Fe2ZnB2 in Cmmm, orthorhombic by MACE-MPA-0 (machine-learned potential) → bulk modulus 182 GPa
Te3MoO12 in R-3, +1% biaxial strain in the (0001) plane, other dimensions held by optB88-vdW (remark: doubtful) → hole mass (harmonic mean over directions) 2.243 m_e
Na2La2Sb2O in Imm2, orthorhombic by PBE+D3(BJ) (remark: doubtful: it includes the strain energy of another functional's geometry) → formation energy -1.41 eV per atom
BaPbHf2O6 in Pm by PBEsol (remark: doubtful) → electron effective mass 0.81 electron masses
In5GaSb6 in C2/m by LDA (remark: doubtful: it includes the strain energy of another functional's geometry) → formation energy 0.01 eV per atom
PtNi3Al4 in P4/mmm by PBE → volume 12.8 Å³ per atom
AlSnTe2 in P4/mmm by r2SCAN → lowest optical phonon at the zone centre (negative if imaginary) -28.78 cm⁻¹
TiTa2Si6 in C222, orthorhombic, uniaxial [100] strain of +0.8% by PBEsol → density of states within about 0.2 eV of the Fermi level 0.235 states/eV per atom, energy relative to the unstrained cell 0.980 meV/atom, uniaxial stress, positive in tension 2.908 GPa
Co4SiGe3 in R3, rhombohedral, under biaxial strain of +3% in the (0001) plane by PET-OMat-S (machine-learned potential) → energy relative to the unstrained cell 20.29 meV/atom, mean in-plane stress, positive in tension 8.556 GPa
wurtzite ZnS in P63mc, -2% uniaxial strain along [11-20] by Stillinger-Weber (force field) → energy relative to the unstrained cell 1.909 meV/atom, uniaxial stress, positive in tension -1.629 GPa
CuAlCr2Se6 in R3, rhombohedral by PBEsol → volume 19.0 Å³ per atom
Nb2Mo2O11 in R-3m by PBE+D3(BJ) → formation energy -2.27 eV per atom
body-centered tetragonal In by PBE+D3(BJ) → density of states within about 0.2 eV of the Fermi level 0.436 states/eV per atom, mean Fermi velocity 15.17 10⁵ m/s
In7GaAs8 in Pm, monoclinic, under biaxial strain of -0.75% in the (001) plane by LDA → longest distance from In to its first shell of neighbours 2.637 Å, strain normal to the (001) plane 0.468 %
NbTi3O8 in C2/m, monoclinic, under biaxial strain of -0.75% in the (001) plane by PET-OMat-S (machine-learned potential) → volume 11.1 Å³ per atom
rhombohedral Ba2BiTaO6, under biaxial strain of +1.6% in the (0001) plane by PBEsol → lowest optical phonon at the zone centre (negative if imaginary) 59.03 cm⁻¹